DFT results

Li3MgAu2 (P-3m1), (0001) surface | r2SCAN | WF 2.74 eV
α-Bi₂O₂(SeO₃) | r2SCAN, static, by perturbation theory | static SHG d_max (parallel polarizations) 2.11 pm/V | static Kurtz–Perry effective NLO coefficient d_KP 1.25 pm/V
Cd₄SeS₃ (No. 160) | r2SCAN | mean atomic volume 26.2 Å^3/atom
L12 Ni₃Si | r2SCAN | mean atomic volume 10.4 Å^3/atom
SrN₂ (No. 139) | r2SCAN+rVV10 | mean atomic volume 15.2 Å^3/atom
Chevrel-phase SmMo₆S₈ | r2SCAN | shear modulus of elasticity 49 GPa | Young's modulus 124 GPa
Nb₂Te₄O₁₃ (No. 7) | r2SCAN | bulk modulus B_0 46 GPa
BaBe2N2 (I4/mcm) | Slack's formula on r2SCAN's elastic constants | κ_L (Slack, 300 K) 11.3 W/mK
RaIn₂P₂ (No. 194) | r2SCAN+rVV10 | mean atomic volume 28.7 Å^3/atom
Ba₂V₂Te₂O₁₁ (No. 11) | r2SCAN+U | bulk modulus B_0 46 GPa
Ba₂OTe (No. 129) | HSEsol | E_f -2.16 eV per atom
beta-Ga2O3 (C2/m) | r2SCAN, averaged at 300 K, over all directions | mean hole effective mass m_h* 3.52 m_e
Hg3SeS2 (Imm2) | r2SCAN | bulk modulus B_0 55 GPa
L21 Pd₂ZrIn, (111)-oriented surface | r2SCAN | WF 4.55 eV
rutile-type ZrO2 (P42/mnm) | an optimally tuned hybrid (PBE-based) | tuned fraction of short-range exact exchange 25.4 % | spatial spread of the Wannier orbital on which the hybrid functional is tuned 1.15 Å²
Cu₂Ti₃O₈ (No. 12) | r2SCAN+U | lowest optical phonon frequency 95 cm^-1
TiAg₃ (No. 129) | r2SCAN, from the Fermi surface | average Drude plasma frequency 5.25 eV
Sr₂CaBN₃ (No. 123) | r2SCAN's bands fitted to HSE06's (with spin-orbit coupling) | HSE06+SOC band gap of the bands used 1.74 eV
Al2Si2O7 (C2/c) | DD-r2SCANH | calculated bandgap 9.52 eV
LiIn₂PS₂ (No. 119) | r2SCAN+rVV10 | mean atomic volume 23.4 Å^3/atom
CuScSe₂ (No. 160) | r2SCAN | mean atomic volume 21.3 Å^3/atom
Y₄HgTe₃ (No. 166) | r2SCAN+rVV10 | D_calc 6.79 g/cm³ | E_compound − E_competing phases 41 meV atom⁻¹ | E_coh per atom 4.51 eV per atom | Fermi-level density of states 0.52 per eV per atom
BiIn4Se3 (I4/mmm) | Eliashberg theory (on r2SCAN's linear response, with PBEsol's spin-orbit correction) | ξ_clean (r²SCAN, incl. spin-orbit coupling correction, if any) 101 nm | product λ⟨ω²⟩ of EPC constant and mean square phonon frequency in r2SCAN, with any SOC correction 91 meV² | r2SCAN logarithmically averaged phonon energy ħω_log, with the spin-orbit coupling correction if any 8.4 meV
Nb₂Mn₃Si (No. 194) | r2SCAN (remark: the magnetic order is undecided) | maximum magnetic moment on an individual atom 2.12 Bohr magnetons | magnetization 0.00 T | magnitude of the spin polarization at the Fermi level 0.00 % | energetic preference for ferromagnetism over the lowest-lying alternative ordering -42 meV per magnetic atom